Simulation summary

## B2 CoAl (Pm-3m), (110) surface, 6.0 Å film
revPBE results
remark: doubtful: it includes the strain energy of another functional's geometry
surface energy σ: 2.0 J/m2

## (010) Ga₃P₂As surface (Imm2), 5.9 Å thin film
revPBE results
remark: doubtful: it includes the strain energy of another functional's geometry
surface energy σ: 0.7 J/m2